| compound | space group | case | functional | remark | result |
|---|---|---|---|---|---|
| Cd2SPo(1 1 0) | I-42d | thickness t = 8.9 Å | MS0 | - | ionization potential (IP) 5.41 eV |
| HfTa5C5 | C2/m | V_Ta⁰ (site 1 of 3), calculated in a cell of 33 atoms | r2SCAN+SOC | - | density of states within about 0.4 eV of the Fermi energy 0.274 states/eV per atom |
| VCrIrSi(1 1 0) | F-43m | thickness t = 4.1 Å | r2SCAN+SOC | doubtful | WF 4.64 eV |
| In5AlP3As3 | P1 | Sb_P (site 3 of 3), 1 of 6 replaced | PET-MAD-S 1.6 (machine-learned potential) | - | substitutional energy 0.77 eV |
| Fe9Se8 | Fm-3m | - | SevenNet-l3i5 (machine-learned potential) | - | mean atomic volume 18.4 Å^3/atom |
| AlB2P2As | C2 | Se_P (next to 2 Al and 2 B), 1 of 12 replaced | HSE06 | - | substitutional energy 0.65 eV |
| Tl2Cu2ZrS4(0 1 0) | C2/m | thickness t = 5.6 Å | LDA | - | E_vac − E_CBM 3.76 eV |
| HgIn2PbI2Cl2 | Cm | - | r2SCAN | - | average electron effective mass 0.40 m₀ |
| IrGa2O6(0 0 1) | Pnnm | thickness t = 12.5 Å | r2SCAN | - | WF 5.91 eV |
| Zn3Cd5Hg2Se2Te8 | Pm | - | Stillinger-Weber (force field) | - | bulk modulus B 48 GPa |
| Na2Nb2Se3S(11-20) | P3m1 | thickness t = 5.2 Å | PBEsol | - | ionization potential (IP) 4.18 eV |
| BaZnAlSi2 | I-4m2 | neutral Si vacancy, 25-atom cell | r2SCAN | - | density of states within about 0.4 eV of the Fermi energy 0.325 states/eV per atom |
| AgIn5S4Se4 | P-42m | N_Se, 1 of 8 replaced | r2SCAN | - | substitutional energy 3.15 eV |
| Pd5Te(0 1 0) | C2/m | thickness t = 11.9 Å | r2SCAN | - | density of states within about 0.2 eV of the Fermi energy 0.589 states/eV per atom |
| Ba2Zn6Sn3 | P31m | - | MS0 | - | density of states within about 0.4 eV of the Fermi energy 0.260 states/eV per atom |
| Ga6Te5Se | - | Hg substituting for Ga (site 2 of 6) in a sheet, 1 in 18 | mBEEF | doubtful | E_vac − E_CBM 5.18 eV |
| KZnSb(11-20) | P63/mmc | thickness t = 6.7 Å | PBEsol | - | ionization potential (IP) 3.94 eV |
| SrMg4AgZn2 | R-3m | Au_Ag, 1 of 4 replaced | LDA | - | density of states within about 0.4 eV of the Fermi energy 0.427 states/eV per atom |
| KBaTa2O6 | Fm-3m | V_Ta⁰, 30 atoms per supercell, pure elements as reference | r2SCAN | - | formation energy 9.69 eV |
| TlCr5Se8 | C2/m | - | CAM-B3LYP | - | computed maximum gap around the Fermi energy 3.175 eV; computed energy of the lowest unoccupied state relative to the highest occupied state 3.175 eV; largest atomic spin magnetic moment 3.121 Bohr magnetons |
| Ba2ZnNAs(0 1 0) | P21/m | thickness t = 6.2 Å | HSE06 | - | E_vac − E_CBM 2.50 eV |
| Ba2Mg4Sn3Ge | C222 | Au_Mg (site 3 of 3), 1 of 12 replaced | vdW-DF2 | - | density of states within about 0.4 eV of the Fermi energy 0.343 states/eV per atom |
| Mo2S2SeTe | C2/m | 2D form, thickness 1 layer | HSE06+D3 | doubtful | E_vac − E_CBM 3.40 eV |
| CoPdSi | P4/nmm | Ga_Si, 1 of 8 replaced | PBEsol | doubtful | spin polarisation near the Fermi level -27.52 %; total spin magnetic moment of the cell 2.623 Bohr magnetons |
| Sr4Au5Ge3 | Cm | He_i⁰, calculated in a cell of 36 atoms | r2SCAN | - | density of states within about 0.4 eV of the Fermi energy 0.302 states/eV per atom |
| kesterite Cu2ZnGeS4 | I-4 | Pd substituting for Zn, 1 in 5 | SevenNet-l3i5 (machine-learned potential) | - | substitutional energy 1.49 eV |
| Rh3Bi2S2 | R-3m | Mn_Rh, 1 of 12 replaced | HSE06 | doubtful | substitutional energy -0.14 eV |
| NaLi2LaP2 | P-3m1 | - | PET-OMat-S+D3(BJ) (machine-learned potential) | - | c44 52.64 GPa; isotropic Poisson ratio (VRH) 0.174; polycrystalline longitudinal sound velocity 5.785 km/s; transverse acoustic velocity v_T in polycrystalline form 3.636 km/s; Debye temperature from elastic constants 453.7 K |
| Au7Cu2 | P-62m | - | r2SCAN+D3(BJ) | - | mean atomic volume 16.1 Å^3/atom |
| InAlN2 | Cm | Zn substituting for Al (site 2 of 3), 1 in 8 | PET-OMat-S (machine-learned potential) | - | substitutional energy 3.42 eV |
| Ta3Nb3Pt2 | R32 | neutral Pt-on-Nb antisite, 32-atom cell | r2SCAN | - | mean outward displacement of first-shell atoms from the defect site -0.001 Å; maximum host-atom displacement 0.091 Å |
| Mn3Co4Ni5 | Amm2 | V_Mn⁰ (next to 6 Co and 6 Ni), calculated in a cell of 24 atoms | r2SCAN | - | density of states within about 0.4 eV of the Fermi energy 0.754 states/eV per atom; spin polarisation near the Fermi level -54.50 %; total spin magnetic moment of the cell 39.45 Bohr magnetons; largest atomic spin magnetic moment 3.602 Bohr magnetons |